Simulation summary

## LiGaGeO4 (R3), interstitial H
derived from HSE06, and from the study of a defect (r2SCAN, against HSE06's band edges, with one trapped carrier's self-interaction removed), and from the study of a defect (r2SCAN, against HSE06's band edges) results
formation energy of H⁺ with the Fermi level at the H donor level: 1.92 eV

## trigonal Na₂HfP₂ (P3̄m1)
r²SCAN results
ΔEf: -0.8 eV atom⁻¹

## tetragonal CdIn₂SiP₄ (I4̄)
HSE results
magnetization M: 0.0 μB/atom

## trigonal MgBeF₄ (P3₁21)
r2SCAN+rVV10 results
bulk modulus: 10 GPa

## rhombohedral MgTiGe₃O₉ (R3̄)
r²SCAN results
average volume per atom: 10 A^3/atom

## rhombohedral Ti₂Mo₂Mn (R3̄m)
r²SCAN results
average volume per atom: 15 A^3/atom

## tetragonal Co₂W₄O₁₁Te₂ (I4/mmm)
r²SCAN results
ΔEf: -1.8 eV atom⁻¹

## hexagonal CrRe₃N₂ (P6̄m2), no spin
r²SCAN results
ΔEf: -0.2 eV atom⁻¹

## monoclinic ordered Sb₂Se₁.₅S₁.₅ (P2₁/m)
r2SCAN+rVV10 results
magnetization M: 0.0 μB/atom

## Si7C7H4 (Amm2), (010) surface
r2SCAN+rVV10 results
VBM depth below vacuum: 5.3 eV

## tetragonal K₄WO₅ (I4)
r²SCAN results
bulk modulus: 31 GPa

## (114̄) monoclinic KBi₃O₃SIF surface (P2₁/m)
r2SCAN+rVV10 results
surface energy per unit area: 0.5 J/m2

## Li5AlTe4 (P21/m), (001) surface, another cut
r²SCAN results
surface energy per unit area: 0.4 J/m2

## rhombohedral GaIr(BO₃)₂ (R3̄)
HSE results
computed Eg^dir: 4.43 eV
computed band gap in the presence of spin-orbit coupling: 4.23 eV

## monoclinic Hf₂As₄O₁₃ (P2₁)
r²SCAN results
average volume per atom: 16 A^3/atom

## tetragonal manganese distannide (I4/mcm)
r²SCAN results
ΔEf: 0.0 eV atom⁻¹
experimental value: formation enthalpy -27.4 kJ/mol (tetragonal, 298 K)